Task: estimate the PBE result for HgMgTe$_{4}$Zn$_{2}$ [P-4m2] (uniaxially strained by -0.75% along [100]).
Answer: c 12.88 angstrom, density 5.555 g/cm³, avg. NN distance r$_{NN}$ 2.727 angstrom, minimum first-shell distance around Zn 2.687 angstrom, first-shell Zn bond distance (max.) 2.703 angstrom and mean ε$_{trans}$ 0.220 %